Simulation summary

Q: What does r²SCAN+rVV10 with HSE06 band edges give for the PtSb(10-11)/ZrS3(001) contact (remark: this method failed a lab check: a barrier's change between two metals on one substrate)?
A: The Schottky barrier to the conduction band is 0.19 eV and the Schottky barrier to the valence band is 1.78 eV.

Q: What does r²SCAN with HSE06 band edges give for C49-TiSi2 in contact with Si(001), with Ga segregated at the interface (remark: this method failed its lab check)?
A: The Schottky barrier to the conduction band is 0.68 eV and the Schottky barrier to the valence band is 0.44 eV.

Task: estimate the r²SCAN+rVV10 with HSE06 band edges result for Pnma PtSi(101) on P21/m ZrSe3(001) (remark: this method failed a lab check: a barrier's change between two metals on one substrate).
Answer: Schottky barrier to the conduction band 0.20 eV and Schottky barrier to the valence band 0.75 eV

Task: estimate the r²SCAN with HSE06 band edges result for La4Rh3 in contact with CdTe(001) (remark: this method failed its lab check).
Answer: Schottky barrier to the conduction band -0.29 eV and Schottky barrier to the valence band 1.53 eV